Crystal, Case, Functional, Remark, ¹⁷O quadrupolar coupling constant C_Q [MHz], Asymmetry parameter η of the electric field gradient tensor
"InGaZnO₄ (amorphous, low density, 5.53 g/cm³)", "O atom (bonded to 1 In and 2 Ga; 2.41 Å from the defect) at an O vacancy (charge +2; the missing O was bonded to 1 In, 2 Ga and 1 Zn; nearest metals In at 2.4 Å, Ga at 2.5 Å, Zn at 2.5 Å, Ga at 2.7 Å and Ga at 3.3 Å)", DFT (r2SCAN), such values missed their lab check; a learned potential made the glass, 6.47, 0.31